Computed values

Calculations on Ta3MnFe8 (R3m) with DFT (r2SCAN) yield a nearest neighbours (Fe–Fe) of 2.40 Å, a nearest neighbours (Ta–Fe) of 2.77 Å and a nearest neighbours (Mn–Fe) of 2.82 Å.